## Ni₃PtCo [R3m]
PET-OMat-S (machine-learned potential) results
remark: without LO-TO splitting
ω_max(Γ): 280 1/cm

## Pd₄WV [P4/mmm]
DFT-PBEsol results
remark: without LO-TO splitting
ω_max(Γ): 281 1/cm

## Fe4Pd5 [I4/mmm]
PET-OMat-S (machine-learned potential) results
remark: without LO-TO splitting
ω_max(Γ): 224 1/cm

## RhCu3Al6 [P3m1]
PET-MAD-S 1.6 (machine-learned potential) results
remark: without LO-TO splitting
ω_max(Γ): 372 1/cm

## GaZn₂Y [P6₃/mmc]
DFT-PBEsol results
remark: without LO-TO splitting
ω_max(Γ): 202 1/cm

## Ti₃Zr₂Si₄ [P2₁/c]
DFT-PBEsol results
remark: without LO-TO splitting
ω_max(Γ): 450 1/cm

## Al₂Zr₆P [P6̄2m]
DFT-PBEsol results
remark: without LO-TO splitting
ω_max(Γ): 373 1/cm

## PdAg₂F₄ [P2₁/c]
DFT-PBEsol results
remark: without LO-TO splitting
ω_max(Γ): 530 1/cm

## Pd3Ni2 [C2/c]
SevenNet-l3i5 (machine-learned potential) results
remark: without LO-TO splitting
ω_max(Γ): 229 1/cm

## Mg3Y3Pt2Al [P-62m]
DFT-PBEsol results
remark: without LO-TO splitting
ω_max(Γ): 332 1/cm

## GaIn₂Mg₅ [I4/mmm]
DFT-PBEsol results
remark: without LO-TO splitting
ω_max(Γ): 254 1/cm

## MgAu8Al2 [C2/m]
EAM (force field) results
remark: without LO-TO splitting
ω_max(Γ): 298 1/cm

## Cu₂Ni₃Ru₂ [R3m]
MACE-MPA-0 (machine-learned potential) results
remark: without LO-TO splitting
ω_max(Γ): 257 1/cm

## GaGeSb [R3̄m]
SevenNet-l3i5 (machine-learned potential) results
remark: without LO-TO splitting
ω_max(Γ): 217 1/cm

## Ag4CuAl3 [P2/m]
EAM (force field) results
remark: without LO-TO splitting
ω_max(Γ): 281 1/cm

## Hf₄GePN₂ [P6̄m2]
DFT-PBEsol results
remark: without LO-TO splitting
ω_max(Γ): 523 1/cm

## Al₃CuTi₂ [P6₃/mmc]
DFT-PBEsol results
remark: without LO-TO splitting
ω_max(Γ): 529 1/cm

## Pd8Au2Te [C2/m]
PET-MAD-S 1.6 (machine-learned potential) results
remark: without LO-TO splitting
ω_max(Γ): 179 1/cm

## HfSbTe [Immm]
SevenNet-0 (machine-learned potential) results
remark: doubtful: it relaxed to a cell whose proportions differ from the given one's by over 8%; without LO-TO splitting
ω_max(Γ): 199 1/cm

## ordered Mg₀.₅Zn₀.₅Zr₂ [P4/mmm]
DFT-PBEsol results
remark: without LO-TO splitting
ω_max(Γ): 221 1/cm

## MgCaSb [I4/mmm]
PET-OMat-S (machine-learned potential) results
remark: without LO-TO splitting
ω_max(Γ): 233 1/cm

## NbZr₅C₆ [C2/m]
PET-OMat-S (machine-learned potential) results
remark: without LO-TO splitting
ω_max(Γ): 656 1/cm

## NiPdPtCo [I4̄m2]
PET-OMat-S (machine-learned potential) results
remark: without LO-TO splitting
ω_max(Γ): 227 1/cm

## Ni2ZnAl2 [P-3m1]
PET-OMat-S (machine-learned potential) results
remark: without LO-TO splitting
ω_max(Γ): 365 1/cm

## SnScTe [P4/nmm]
DFT-PBEsol results
remark: without LO-TO splitting
ω_max(Γ): 200 1/cm

## SrPdZnGa2 [I-4m2]
PET-OMat-S (machine-learned potential) results
remark: without LO-TO splitting
ω_max(Γ): 185 1/cm

## NbNi2Zn3 [P4/mmm]
PET-OMat-S (machine-learned potential) results
remark: without LO-TO splitting
ω_max(Γ): 239 1/cm

## IrRuCaSi₂ [I4̄m2]
DFT-PBEsol results
remark: without LO-TO splitting
ω_max(Γ): 410 1/cm

## GaTaHfC [P3̄m1]
DFT-PBEsol results
remark: without LO-TO splitting
ω_max(Γ): 664 1/cm

## AlAgCo₂ [P3m1]
DFT-PBEsol results
remark: without LO-TO splitting
ω_max(Γ): 325 1/cm

## La₅P₄S [I4/mmm]
DFT-PBEsol results
remark: without LO-TO splitting
ω_max(Γ): 251 1/cm

## Bi₃Sr₂ [Immm]
PET-MAD-S 1.6 (machine-learned potential) results
remark: without LO-TO splitting
ω_max(Γ): 121 1/cm